a-In-Ga-O (cation ratio In:Ga = 1:2), O atom (bonded to 1 In and 2 Ga; 2.49 Å from the defect) at interstitial H (charge -1; as a hydroxyl; nearest metals Ga at 2.5 Å, Ga at 2.6 Å, In at 2.7 Å, In at 3.2 Å and Ga at 3.2 Å) | r2SCAN (remark: not checked against measurements; a learned potential made the glass; metals trap two of the electrons, and in HSE06 such forms are almost never as stable as charge +1; without the cell's charged background, about 0.2 eV higher per unit of positive charge; with the core hole its sign may differ) | initial-state O 1s binding-energy shift (relative to its element's mean in the defect-free film) 0.49 eV | initial-state O 1s binding-energy shift (relative to the same atom without the defect) 0.04 eV
amorphous Ga-Zn oxide (Ga:Zn = 1:2), O atom (bonded to 1 Ga and 3 Zn; 3.00 Å from the defect) at interstitial H (charge -1; as a hydroxyl; nearest metals Zn at 2.4 Å, Zn at 2.4 Å, Ga at 2.5 Å, Zn at 2.9 Å and Zn at 3.1 Å) | r2SCAN (remark: not checked against measurements; a learned potential made the glass; metals trap two of the electrons, and in HSE06 such forms are almost never as stable as charge +1; includes a lasting rearrangement of the glass; without the cell's charged background, about 0.2 eV higher per unit of positive charge; with the core hole its sign may differ) | initial-state O 1s binding-energy shift (relative to its element's mean in the defect-free film) -0.48 eV | initial-state O 1s binding-energy shift (relative to the same atom without the defect) -0.07 eV
amorphous In-Zn oxide (In:Zn = 5:1), O atom (bonded to 3 In; 3.42 Å from the defect) at an O vacancy (charge +2; the missing O was bonded to 4 In; nearest metals In at 2.3 Å, In at 2.7 Å, In at 2.7 Å, In at 2.9 Å and In at 3.5 Å) | r2SCAN (remark: not checked against measurements; a learned potential made the glass; includes a lasting rearrangement of the glass; without the cell's charged background, about 0.2 eV higher per unit of positive charge; with the core hole its sign may differ) | initial-state O 1s binding-energy shift (relative to its element's mean in the defect-free film) 0.08 eV | initial-state O 1s binding-energy shift (relative to the same atom without the defect) 0.11 eV